Within RPBE//r²SCAN+rVV10, the etch step (*NH)SiF2(CH3) + HF(g) + NH3(g) → *NH2 + NH3(g) + SiF3(CH3)(g) (HF breaking the last Si-N back bond, with NH3 as the proton's relay) on α-cristobalite SiO2(101) surface with 4.9 single silanols/nm² (cell area 1.63 nm²) (remark: not checked against measurements; a proton is already shared or passed in the adsorbed state) is found to have a co-adsorption energy of both molecules before reaction (negative if bound) of -0.93 eV.
Within ωB97X-D3(BJ), the reaction of RhH(PF3)4 with HCl to form RhCl(PF3)4 and H2 in the gas phase is found to have an activation entropy at 298 K and 1 bar (from separated reactants, singlet path) of -151.3 J/(mol K) and a zero-point contribution to the activation enthalpy (from separated reactants, singlet path) of 1.5 kJ/mol.
Within r2SCAN meta-GGA, a La–H defect pair (La_Zr–H_i) in zircon (ZrSiO4) (charge 0, C1 symmetry, local vibrational mode: the 4th highest of 4, a bend or wag of H across its bond to O, in a phonon gap) (remark: its lab check passed, but had no case like this) is found to have a harmonic wavenumber of 735 cm-1 and a harmonic wavenumber (¹⁸O in place of ¹⁶O at an O 0.99 Å from the defect's H) of 729 cm-1.
Within HSE06 hybrid DFT, an In vacancy near the heterointerface of In0.5Ga0.5As grown pseudomorphically on InP(001) (in the InP, 0.8 Å away from interface 1, site bonded to 2 arsenic and 2 phosphorus atoms) (remark: one site in one model; one charge is only metastable; the defect moves or rebonds away from this site; not converged with the cell's size; this method missed its lab check) is found to have a transition level above valence band of In0.5Ga0.5As (+1/-2) of 0.53 eV, a transition level below conduction band of In0.5Ga0.5As (+1/-2) of -0.02 eV, a transition level above valence band of InP (+1/-2) of 0.99 eV and a transition level below conduction band of InP (+1/-2) of 0.33 eV.
Within DD-PBE0 on HSE06 geometries, Zr on Y's site next to Zr on Y's site in cubic Y2O3 [Ia-3] (charge -1, spin 1/2, on the Y site with 6 O at a mean 2.28 Å and the Y site with 6 O at a mean 2.28 Å, about C1 symmetry, nucleus: Zr with 6 O at 2.16 to 2.26 Å, part of the defect and with the most spin) (remark: not checked against measurements) is found to have a quadrupole coupling eQVzz/h of ⁹¹Zr of -33.1 MHz.
Within HSE06 hybrid DFT, an O vacancy near the interface of Al2SiO5 on GaN(0001) (1.1 Å into the amorphous Al2SiO5 from interface 2, the N face, (000-1), of GaN against Al2SiO5, total charge 0, reaction: among the atoms of the O vacancy + H2, a step that breaks Al-Si and H-H and forms Al-H, Al-H, Al-H, O-Si and Si-H) (remark: one path at one site in one model; a more direct path may be much lower; not checked against measurements) is found to have an energy of the transition state relative to the neutral site alone and H2 in the gas of 2.12 eV.
Within r²SCAN molecular dynamics, the recoil ejection of F from the surface of initially bare Al(110), then modified (added F: 4.4 per nm²) (kick along the outward normal to the F atom, which has 1 F-Al bond to the surface and is outermost, 0.90 nm² cell at 0 K) (remark: not checked against measurements) is found to have an outward kinetic energy left to the F once it has escaped (estimated after a recoil of 8.506 eV) of 0.24 eV and an outward kinetic energy left to the F once it has escaped (estimated after a recoil of 10.17 eV) of 2.24 eV.
Within r²SCAN+rVV10, a shorted capacitor of polar (Pca21) ZrO2 (001) between Ti-ended TiN(111) electrodes (8 cation planes thick, rock-salt TiN strained to fit the film, abrupt single-domain model, polarization counted from cubic fluorite, with 1/2 O added for each outermost cation at its top interface, polarized toward the top interface, planes counted from the interface that the polarization points away from) (remark: not checked against measurements) is found to have a mean cation Bader charge in cation plane 7 of 2.54 e and a mean cation Bader charge in cation plane 8 of 2.29 e.
A vacancy of B next to interstitial H in BN [F-43m] (charge 0, spin 1, about C3v symmetry) was studied in PBEsol on HSE06 geometries, where its net spin on all the B atoms equals 0.04 electrons, its net spin on all the H atoms equals 0.04 electrons and its net spin on all the N atoms equals 1.92 electrons.
A P–C defect pair (P_C–C_i) in 4H-carborundum (C site with quasi-cubic stacking, spin magnetic moments of 1 μB in the +2 charge state and 0 μB in the +1 charge state, with the +1 state in a metastable atomic configuration) was studied in DD-r²SCAN (remark: the pair isn't bound at some charges), where its transition level above valence band (+2/+1) equals 1.38 eV and its transition level below conduction band (+2/+1) equals 2.12 eV.
the surface reaction CH2C(CH)O_ads → CH2C(C)O_ads + H_ads on RuAl(110), Al/Ru termination was studied in rev-vdW-DF2, where its C-H distance in the transition state (breaking bond) equals 1.44 Å, its magnitude of the transition state's imaginary frequency (rigid slab) equals 705 cm-1, its net Bader charge on the adsorbate in the transition state equals -1.42 e and its zero-point correction to the forward barrier equals -0.13 eV.
Al on Zr's site next to C on O's site in monoclinic ZrO2 [P21/c] (charge 0, spin 1/2, on the O site with 3 Zr at a mean 2.09 Å, about C1 symmetry, nucleus: Zr with 7 O at 2.03 to 2.34 Å, 3.31 Å from the atom with the most spin) was studied in DD-PBE0 on HSE06 geometries (remark: this charge is never the stable one), where its quadrupole coupling eQVzz/h of ⁹¹Zr equals 29.5 MHz and its net spin on the atom (in its Voronoi cell) equals 0.012 electrons.